DFT results

terbium monosulfide (TbS) in Pm-3m, #221; r2SCAN; ρ: 8.00 g/cm³; energy above the convex hull of competing phases: 375 meV atom⁻¹; electronic density of states at the Fermi level N(E_F): 0.40 per eV per atom; vs experiment: TbS (NaCl type, Fm-3m): density 7.56 g/cm³
Hf2ZrN in Immm, #71; r2SCAN, from the Fermi surface; ⟨ħω_p⟩: 3.49 eV
Ba4Hf3O10 in I4/mmm, #139; PBE0; net magnetization: 0.0 Bohr magnetons per atom
cesium silver indium chloride double perovskite; r2SCAN; net magnetization: 0.0 Bohr magnetons per atom
Cd3MnTe4 in I-42m, #121, temperature: 300, grain: 50; Boltzmann equation in r2SCAN; average phonon linewidth-to-frequency ratio at room temperature from the Boltzmann transport equation with r2SCAN: 1.95 %; coherence fraction κ_C/(κ_P + κ_C) at room temperature from r2SCAN BTE calculations: 1.94 %
Sr5Ta4O15 in P-3c1, (0001) surface; r2SCAN; surface energy: 0.8 J m⁻²
EuDyCuS3 in Pnma; r2SCAN+rVV10; enthalpy of formation: -2.0 eV/atom
MgPdZn2 in Fm-3m; r2SCAN+rVV10; net magnetization: 0.0 Bohr magnetons per atom
Rb3PdO2 in P41212, #92; r2SCAN (remark: the magnetic order is undecided); max. atomic moment: 0.46 Bohr magnetons; net magnetization: 0.08 T; energy of the lowest non-ferromagnetic order relative to the ferromagnetic state: 0.0 meV per magnetic atom
HgSc2O4 in Fd-3m, #227; r2SCANh; calculated smallest direct band-gap energy E_g,dir: 2.73 eV; calculated band gap with SOC: 2.66 eV; ρ: 6.35 g/cm³; energy above the convex hull of competing phases: 41 meV atom⁻¹
NaSn3Se4(105) in I4/mmm, #139; r2SCAN+rVV10; surface energy: 0.4 J m⁻²
Pb9(ClO4)2F16 in R-3, #148; r2SCAN+rVV10; ρ: 6.90 g/cm³; energy above the convex hull of competing phases: 43 meV atom⁻¹; energy of cohesion: 3.82 eV/atom
BaFeF4 in Cmc21, (010) surface; r2SCAN+rVV10; valence band maximum below the vacuum level: 3.7 eV
NiGeO4 in I41md, temperature: 300; HSE06 (remark: metallic, and in good metals electrons carry most of the heat; the lattice part leaves out scattering by electrons, so may be too high); BTE-predicted c-direction phonon thermal conductivity κ_ph at room temperature in HSE06: 48.39 W m-1 K-1
rhombohedral nickel carbide; PBEsol; cell volume per atom: 9 Å3/atom
ZrFe4Al in F-43m, #216; r2SCAN, for the best-conducting or the mean polarisation (remark: above a zero of ε1 at 0.43 eV that is too damped to count); ħω_p of the lowest plasmon (most conductive polarisation or polarisation average): 18.27 eV